Q: What does HSE06//r2SCAN+rVV10 give for the reaction O(surface) + 2 HF(g) → 2 F(surface) + H2O(g) on rearranged form of fluorinated monoclinic HfO2(-111), with F, after replacing 2.3 O per nm² by 2 F each (1.31 nm² cell) (remark: not checked against measurements; a rebuilt layer, which a real surface needn't reach)?
A: The average ΔE of reaction over the coverage range from zero to the present coverage is -1.28 eV and the average ΔE of reaction over the coverage range from 1.5 per nm² to the present coverage is -1.33 eV.

Q: What does ωB97M-V//ωB97X-D3(BJ) give for the gas-phase dissociation NiF(OH)⁻ → NiF + OH⁻ (remark: not checked against measurements)?
A: The E_diss at 0 K is 4.22 eV.

Task: estimate the DFT-r2SCAN result for an H atom (neighbours Zn at 1.62 Å (which has 3 O), Zn at 1.72 Å (4 O); nearest O at 2.89 and 3.06 Å) at an O vacancy holding two H (charge +2; as one H on metal and a hydroxyl; the missing O was bonded to 3 Zn; nearest metals Zn at 1.8 Å, Zn at 2.2 Å, Zn at 2.5 Å, Zn at 3.2 Å and In at 3.7 Å) in amorphous InGaZnO4 (cooled at 270 K/ps) (remark: such values missed their lab check, which had only other elements; a learned potential made the glass).
Answer: ²H quadrupole coupling constant C_Q 0.063 MHz and asymmetry parameter η of the electric field gradient tensor 0.47

Q: What does PBEsol ΔSCF on r2SCAN+rVV10 geometries give for a surface Mo atom (bonded to H and 10 Mo; level with the adsorbate-free surface's top heavy atom; one of 2 alike) beside reacted PhSH (split into C6H5S (on Mo) and H (on Mo)) on pristine molybdenum (110) substrate (adsorbed at an areal density of 0.89/nm²) (remark: its lab check passed, but had no case like this; other products may be lower)?
A: The molybdenum 3d5/2 electron binding energy below the Fermi level after calibration against a single experimental peak is 227.73 eV and the Mo 3d5/2 binding energy shift relative to the substrate peak is -0.17 eV.